Simulation summary

crystal, space group, case, method, remark, result
Zr6N5, "C2/m, monoclinic", "O_N center (site 1 of 3), site fraction 1/15", r2SCAN+D3(BJ)-ATM, -, density of states within about 0.4 eV of the Fermi level 0.370 states/eV per atom
BaIrNiAs2, I-4m2, -, MACE-MPA-0 (machine-learned potential), -, volume 21.5 Å³ per atom
Au2SnSb, "R-3m, rhombohedral", "(11-20) face, 8.1 Å thick layer", SCAN+rVV10, doubtful: it includes the strain energy of another functional's geometry, surface energy 0.86 J/m²
SrCa5SeTe5, Cm, -, r2SCAN, -, volume 32.3 Å³ per atom
RbKMg6Cd2P6, "Fmm2, orthorhombic", -, PBEsol, -, formation energy -0.52 eV per atom
ScTi3, -, "slab model of the (001) surface, ~9 Å thick ({0001} of the parent hexagonal lattice), outermost Sc replaced by Y", PBEsol, -, work function 3.58 eV
HfZr3Se8, "R-3m, rhombohedral", "two-dimensional crystal, 3-layer stack", HSE06+D3, -, computed band gap 1.01 eV
Cd3Zn4O7, "Cm, monoclinic", "Ga_Zn center (site 1 of 4), site fraction 1/12", HSE06, doubtful: it includes the strain energy of another functional's geometry, substitution energy -0.68 eV
CdSn5Te6, "C2/m, monoclinic", "neutral Cd_i center, simulation box of 36 atoms", r2SCAN, -, largest shift of a host atom 0.419 Å
MgIrRhAl, "F-43m, cubic", "(110) face, 6.4 Å thick layer", vdW-DF2, doubtful, density of states within about 0.2 eV of the Fermi level 0.741 states/eV per atom
NiAs-type ScTe, P63/mmc, "Pb substituting for Sc, 1 in 24", r2SCAN+rVV10, -, density of states within about 0.4 eV of the Fermi level 0.741 states/eV per atom
TiNbV, P4/nmm, -, HSE06, doubtful: it includes the strain energy of another functional's geometry, formation energy 0.06 eV per atom
Sc3GaAl2N6, Pm, "neutral Sc vacancy (site 1 of 3), 24-atom cell", LDA, "doubtful: the moment doesn't fit the electron count, so bands are partly filled on this k-mesh", computed widest gap near the Fermi level 1.345 eV; computed gap between filled and empty levels 0.000 eV
Ti5CN4, "I4/mmm, tetragonal", -, r2SCAN+rVV10, -, formation energy -1.86 eV per atom
ScCu2Si, "Cmcm, orthorhombic", -, WC, -, computed band gap 0.00 eV
Ta2N, P-31m, "Ag substituting for Ta, 1 in 18", HSE06, doubtful: it includes the strain energy of another functional's geometry, substitution energy 3.67 eV